Task: estimate the r2SCAN, for the best-conducting or the mean polarisation result for YNi₃Si₂ (Imma) (remark: above a zero of ε1 at 1.44 eV that is too damped to count).
Answer: lowest plasmon energy (best-conducting or mean polarization) 17.48 eV

Q: What does DFT (r2SCAN) give for Zr3Nb2Si3 (P63/mcm)?
A: The E_form is -0.86 eV atom⁻¹.

Q: What does DFT (r2SCAN) give for the (11̄0) surface plane of disilver dimolybdate (Ag₂Mo₂O₇) (P1̄)?
A: The specific surface energy is 0.26 J/m².

Task: estimate the DFT (r2SCAN) result for HfNb₂C₃ (P3̄m1).
Answer: E_form -0.80 eV atom⁻¹

Task: estimate the hybrid DFT (HSE06) result for CaCo₂O₄ (Pnma).
Answer: calculated band gap Eg 3.56 eV

Task: estimate the DFT (r2SCAN) result for ScPd (Pm3̄m).
Answer: net spin moment 0.00 Bohr magnetons per atom

Task: estimate the DFT (r2SCAN) result for Sc₂Si (Pnma).
Answer: median-to-maximum ratio of the plasma frequencies along the three principal axes 0.93, integrated solar absorptance A_sol of an optically flat surface 48 %, visible light transmittance of a film 10 nm thick 24 %, plasmonic figure of merit −ε′/ε″ at 633 nm 0.00, R(633 nm) 50 % and reflectance difference between polarizations at 633 nm 6 points

Q: What does r2SCAN, harmonic give for W₂Si (I4/mcm)?
A: The lowest zone-center optical phonon frequency from r2SCAN (imaginary modes shown as negative) is 113 cm-1, the ω_max(Γ) (r2SCAN, no LO-TO splitting) is 498 cm-1, the r2SCAN minimum phonon frequency ω_min over cell-doubling modes (< 0 if imaginary) is 92 cm-1, the frequency of the leading phonon instability in r²SCAN (negative, 0 if no mode is unstable) is 0 cm-1, the maximum phonon frequency (r2SCAN) is 516 cm-1 and the mean vibrational frequency from the r²SCAN functional is 231 cm-1.